## EuGaGe [P63/mmc], neutral Eu interstitial, 36-atom cell
PBEsol results
remark: doubtful
density of states within about 0.4 eV of the Fermi energy: 2.089 states/eV per atom

## RuTiSi [Pnma]
optB88-vdW results
density of states within about 0.4 eV of the Fermi energy: 0.583 states/eV per atom

## PtRu3 [P6_3/mmc], manganese replacing ruthenium, 16.7% Mn doping
GAM results
density of states within about 0.4 eV of the Fermi energy: 1.111 states/eV per atom
DOS spin polarization near EF: 11.79 %
total magnetization of the cell: 1.758 Bohr magnetons
maximum site-projected spin moment: 3.543 Bohr magnetons

## ZrHfO [P2_1/c]
r2SCAN+SOC results
density of states within about 0.4 eV of the Fermi energy: 0.358 states/eV per atom

## Ru3Sc3Ge2Si [P-62m], neutral scandium-on-ruthenium antisite, 27 atoms/cell
HISS results
density of states within about 0.4 eV of the Fermi energy: 0.204 states/eV per atom

## ZrNiCu4 [F-43m], neutral Ni-on-Cu antisite, 24-atom cell
BLYP results
density of states within about 0.4 eV of the Fermi energy: 0.504 states/eV per atom

## stannite SnMnCu2Se4, antimony replacing tin, 1/4 substitution
r2SCAN results
density of states within about 0.4 eV of the Fermi energy: 0.149 states/eV per atom
DOS spin polarization near EF: 33.25 %
total magnetization of the cell: 19.11 Bohr magnetons
maximum site-projected spin moment: 4.384 Bohr magnetons

## SbAs3 [Fdd2]
r2SCAN+D3(BJ) results
density of states within about 0.4 eV of the Fermi energy: 0.102 states/eV per atom

## FeCuSb [R-3m], cobalt replacing iron, 1/8 substitution
HSE06 results
density of states within about 0.4 eV of the Fermi energy: 0.317 states/eV per atom
DOS spin polarization near EF: -5.42 %
total magnetization of the cell: 19.62 Bohr magnetons
maximum site-projected spin moment: 2.883 Bohr magnetons

## Ag3GaTe4 [I-42m], neutral B interstitial, 32-atom cell
PBEsol results
density of states within about 0.4 eV of the Fermi energy: 0.459 states/eV per atom

## Sn3AgPd12 [P4/mmm]
LDA results
density of states within about 0.4 eV of the Fermi energy: 0.723 states/eV per atom

## Sn3Au8Ba3 [C2/m], copper replacing gold (8-fold site), 6.25% Cu doping
r2SCAN results
density of states within about 0.4 eV of the Fermi energy: 0.394 states/eV per atom

## Al4CoRu3 [P4/mmm], neutral aluminum vacancy (8-fold site), 32 atoms/cell
HSE06 results
density of states within about 0.4 eV of the Fermi energy: 0.536 states/eV per atom

## Cu7Ge [Fm-3m], neutral germanium vacancy, 32 atoms/cell
HSE06 results
density of states within about 0.4 eV of the Fermi energy: 0.231 states/eV per atom

## PtSnSe4 [P-3m1], neutral tin vacancy, 24 atoms/cell
r2SCAN+rVV10 results
density of states within about 0.4 eV of the Fermi energy: 0.260 states/eV per atom

## CuAl2-type Ta2Ni [I4/mcm], Li substituting for Ni, 12.5% Li
r2SCAN+rVV10 results
density of states within about 0.4 eV of the Fermi energy: 0.880 states/eV per atom

## CrTa2B2 [P4/mbm], carbon replacing boron, 1/12 substitution
HSE06 results
density of states within about 0.4 eV of the Fermi energy: 0.176 states/eV per atom

## Mo2W3Ge2Si8 [C2/m], indium replacing germanium, 1/6 substitution
r2SCAN results
density of states within about 0.4 eV of the Fermi energy: 0.168 states/eV per atom

## Ga6Fe17Cr [C2]
r2SCAN-L results
remark: doubtful
density of states within about 0.4 eV of the Fermi energy: 0.675 states/eV per atom
DOS spin polarization near EF: -16.85 %
maximum site-projected spin moment: 2.309 Bohr magnetons

## V4Mo3 [R-3m], neutral V vacancy (site 2 of 2), 28-atom cell
HSE06 results
density of states within about 0.4 eV of the Fermi energy: 0.782 states/eV per atom

## Zr2Hf3C3N2 [Cm], boron replacing carbon (site 3 of 3), 1/9 substitution
r2SCAN+rVV10+SOC results
density of states within about 0.4 eV of the Fermi energy: 0.200 states/eV per atom

## SnSi5C2 [Pmm2]
GFN1-xTB (tight binding) results
remark: doubtful: it relaxed to a cell whose proportions differ from the given one's by over 8%
density of states within about 0.4 eV of the Fermi energy: 0.373 states/eV per atom

## Sc3PdCu8 [P3m1], neutral Pd-on-Cu antisite (site 1 of 4), 36-atom cell
optPBE-vdW results
density of states within about 0.4 eV of the Fermi energy: 0.628 states/eV per atom

## Mo2TiSi2C5 [P3m1], gallium replacing silicon (site 1 of 2), 1/8 substitution
HSE06 results
density of states within about 0.4 eV of the Fermi energy: 0.348 states/eV per atom